Computed values

When a neutral Sc atom on Al's site in clean AlN(0001)-2×2 with Al adatoms (1.00 nm² cell) is calculated with rev-vdW-DF2//r2SCAN+rVV10 (remark: r2SCAN+rVV10 missed its lab check; includes a rearrangement of the surface), the segregation energy from the fifth atomic layer to an adatom's place (negative if favourable) is 0.58 eV.